Calculated properties

Crystal & Symmetry & System & Functional & Remark & Result & lab value \\
\hline
1T-platinum ditelluride & - & scheme: MBD-FI, parts: layers & HSE06 without dispersion (on r2SCAN+rVV10's structures) & - & HSE06 exfoliation energy without dispersion correction 3.0 meV/Å² & - \\
α-Pt$_{12}$Si$_5$ & - & - & DFT (r2SCAN) & - & crystallographic density D$_x$ 16.35 g/cm3; ΔE vs. competing phases 92 meV per atom; cohesive energy E$_c$ 5.99 eV atom⁻¹; density of states at the Fermi level 0.31 per eV per atom & density = 16.83 g/cm³ (α, high-temperature, Pt12Si5 type) \\
cubic Sc$_6$Ru$_7$Al$_{16}$ & Fm$\bar{3}$m, no. 225 & (210) surface & r2SCAN+rVV10 & - & E$_{surf}$ 2.1 J/m2 & - \\
triclinic Ca$_{16}$Cr$_{15}$VO$_{48}$ & P$\bar{1}$, no. 2 & - & r2SCAN+U & - & bulk modulus 193 GPa & - \\
Nb3Zn3N & Fd-3m & (111) surface & RPBE & - & adsorption energy of atomic hydrogen at the GGA-RPBE level -1.191 eV & - \\
tetragonal Zr$_4$ZnSi & P4/mcc, no. 124 & (101) surface & DFT (r2SCAN) & - & vacuum work function 3.5 eV & - \\
Cu2MgIn2S5 & Cm & neutral In vacancy, In-rich & DFT (r2SCAN) & - & ΔE$_f$ 2.3 eV & - \\
hexagonal Ba$_2$RhAg & P6$_3$/mmc, no. 194 & (0001) surface & DFT (r2SCAN) & on (0001), next to Ag, Ba and Rh & dissociation barrier of adsorbed N$_2$ (r2SCAN) 2.28 eV; r2SCAN N$_2$(g) dissociative chemisorption barrier 1.86 eV; r²SCAN transition state energy for dissociative chemisorption of N$_2$ 1.858 eV & - \\
cubic Cs$_2$RbYCl$_6$ & Fm$\bar{3}$m, no. 225 & - & DFT (r2SCAN) & - & formation energy per atom -2.5 eV atom⁻¹ & - \\
tetragonal Ce$_2$Ni$_5$C$_3$ & P4/mbm, no. 127 & - & DFT (r2SCAN) & - & crystallographic density D$_x$ 7.57 g/cm3; ΔE vs. competing phases -4 meV per atom; cohesive energy E$_c$ 5.71 eV atom⁻¹; density of states at the Fermi level 0.72 per eV per atom & - \\
orthorhombic ZrIrSi & Pnma, no. 62 & (201) surface & DFT (r2SCAN) & - & E$_{surf}$ 2.4 J/m2 & - \\
RbAlI3 & P21/c & (10-2) surface & r2SCAN+rVV10 & - & E$_{surf}$ 0.1 J/m2 & - \\